First-principles data

## Fe$_{3}$Pd$_{2}$Sb$_{10}$ [P2$_{1}$2$_{1}$2]
r²SCAN+rVV10 results
ΔH$_{f}$: -0.1 eV per atom

## Al2TeS5 [P3m1]
r²SCAN+rVV10 results
ΔH$_{f}$: -0.7 eV per atom

## Ti$_{3}$Fe$_{3}$N [Fd$\bar{3}$m]
BEEF-vdW results
ΔH$_{f}$: -0.7 eV per atom

## LaCmAu$_{2}$ [C2/m]
DFT (r2SCAN) results
ΔH$_{f}$: -0.9 eV per atom

## cadmium carbodiimide [R$\bar{3}$m]
DFT (r2SCAN) results
ΔH$_{f}$: 0.0 eV per atom

## Pb2TiO6 [P63/mmc]
r²SCAN+rVV10 results
ΔH$_{f}$: -1.5 eV per atom

## GeBO$_{3}$ [Cm]
DFT (r2SCAN) results
ΔH$_{f}$: -2.0 eV per atom

## chromium monoselenide [P4/nmm]
r²SCAN+rVV10 results
ΔH$_{f}$: -0.5 eV per atom